DFT results

* InAlSb2 [R3m], +2.25% shear strain between [1-100] and [0001]: PBE nearest-neighbor distance averaged over all atoms 2.738 Å, shortest Al–neighbor distance in the first coordination shell 2.692 Å, largest Al–ligand distance in the first coordination shell 2.760 Å
* Cu3Au-type HfRh3, at 10 GPa: PBEsol (remark: without LO-TO splitting) highest Γ-point phonon frequency 233 cm⁻¹